Formula; System; Theory; Result
the third transition state in the aqueous cleavage of the Si-O bond of Si(OH)2-O in the ring Si(OH)2O(SiH2O)2 (a cluster model of strained SiO2) by acid hydrolysis with H3O⁺; "3 further explicit waters, etchant at 1 mol/L, associative path; at this point: Si-O breaks and H transfer"; ωB97M-V/SMD//B3LYP-D4; "Si-O Wiberg bond order (bond to the leaving group) 0.26; intrinsic atomic orbital charge on the central Si 1.91 e; intrinsic atomic orbital charge on the leaving O -0.87 e"
second transition state in the aqueous cleavage of the Si-O bond of Si(OH)3-OAl(OH)3⁻ (a cluster model of a silicate of Al) by water; "3 further explicit waters, in pure water, associative path; at this point: Si-O breaks"; ωB97M-V/SMD//B3LYP-D4; "Si-O Wiberg bond order (bond to the leaving group) 0.23; intrinsic atomic orbital charge on the central Si 1.89 e; intrinsic atomic orbital charge on the leaving O -0.91 e"
fourth transition state in the aqueous cleavage of the Si-O bond of SiF3-OSi(OH)F2 (a cluster model of SiO2) by HF; "3 further explicit waters, etchant at 1 mol/L, associative path; at this point: Si-O breaks and H transfer"; ωB97M-V/SMD//B3LYP-D4; "Si-O Wiberg bond order (bond to the leaving group) 0.10; intrinsic atomic orbital charge on the central Si 2.04 e; intrinsic atomic orbital charge on the leaving O -0.89 e"
third intermediate in the aqueous cleavage of the Si-O bond of Si(OH)3-OAl(OH)3⁻ (a cluster model of a silicate of Al) by HF with H3O⁺; "3 further explicit waters, etchant at 1 mol/L, its parts already together, associative path; at this point: adduct"; ωB97M-V/SMD//B3LYP-D4; "Si-O Wiberg bond order (bond to the leaving group) 0.45; intrinsic atomic orbital charge on the central Si 1.94 e; intrinsic atomic orbital charge on the leaving O -0.88 e; Si-F Wiberg bond order (new bond) 0.51"
third intermediate in the aqueous cleavage of the Si-O bond of Si(CH2Cl)(OH)2-OSiH3 (a cluster model of a low-k film or a silane's monolayer) by HF with H3O⁺; "3 further explicit waters, etchant at 1 mol/L, its parts already together, associative path; at this point: adduct"; ωB97M-V/SMD//B3LYP-D4; "Si-O Wiberg bond order (bond to the leaving group) 0.33; intrinsic atomic orbital charge on the central Si 1.83 e; intrinsic atomic orbital charge on the leaving O -0.84 e; Si-F Wiberg bond order (new bond) 0.54"
intermediate in the aqueous cleavage of the Si-O bond of Si(CH3)2(OH)-OSiH3 (a cluster model of a low-k organosilicate) by OH⁻; "3 further explicit waters, etchant at 1 mol/L, associative path; at this point: adduct"; ωB97M-V/SMD//B3LYP-D4; "Si-O Wiberg bond order (bond to the leaving group) 0.42; intrinsic atomic orbital charge on the central Si 1.65 e; intrinsic atomic orbital charge on the leaving O -1.03 e"
the third transition state in the aqueous cleavage of the Si-O bond of Si(OH)3-OSi(OH)3 (a cluster model of SiO2) by OH⁻; "6 further explicit waters, etchant at 1 mol/L, associative path; at this point: Si-O breaks"; ωB97M-V/SMD//B3LYP-D4; "Si-O Wiberg bond order (bond to the leaving group) 0.23; intrinsic atomic orbital charge on the central Si 1.89 e; intrinsic atomic orbital charge on the leaving O -1.06 e"
the intermediate in the aqueous cleavage of the Si-O bond of Si(OSiH3)2(OH)-OSiH3 (a cluster model of SiO2) by water (helped by acetic acid); "3 further explicit waters, etchant at 1 mol/L, associative path; at this point: adduct"; ωB97M-V/SMD//B3LYP-D4; "Si-O Wiberg bond order (bond to the leaving group) 0.54; intrinsic atomic orbital charge on the central Si 1.86 e; intrinsic atomic orbital charge on the leaving O -0.99 e"
first intermediate in the aqueous cleavage of the Si-O bond of Si(OH)2F-OSi(OH)3 (a cluster model of SiO2) by water (helped by acetic acid); "3 further explicit waters, etchant at 1 mol/L, associative path; at this point: adduct"; ωB97M-V/SMD//B3LYP-D4; "Si-O Wiberg bond order (bond to the leaving group) 0.69; intrinsic atomic orbital charge on the central Si 1.94 e; intrinsic atomic orbital charge on the leaving O -1.03 e"
IM2 (aqueous Si–O cleavage by HF2⁻, Si(OSiH3)2(OH)-OH cluster model of SiO2); "3 further explicit waters, etchant at 1 mol/L, associative path; at this point: adduct"; ωB97M-V/SMD//B3LYP-D4; "Si-O Wiberg bond order (bond to the leaving group) 0.41; intrinsic atomic orbital charge on the central Si 1.91 e; intrinsic atomic orbital charge on the leaving O -0.73 e; Si-F Wiberg bond order (new bond) 0.48"
second transition state in the aqueous cleavage of the Si-O bond of Si(NHSiH3)(OSiH3)(OH)-OSiH3 (a cluster model of silicon oxynitride) by water; "3 further explicit waters, in pure water, associative path; at this point: H transfer"; ωB97M-V/SMD//B3LYP-D4; "Si-O Wiberg bond order (bond to the leaving group) 0.52; intrinsic atomic orbital charge on the central Si 1.82 e; intrinsic atomic orbital charge on the leaving O -1.01 e"
third intermediate in the aqueous cleavage of the Si-O bond of SiF3-OSi(CH3)3 (a cluster model of a silylated oxide or low-k film) by water; "3 further explicit waters, in pure water, associative path; at this point: adduct"; ωB97M-V/SMD//B3LYP-D4; "Si-O Wiberg bond order (bond to the leaving group) 0.45; intrinsic atomic orbital charge on the central Si 2.03 e; intrinsic atomic orbital charge on the leaving O -0.84 e"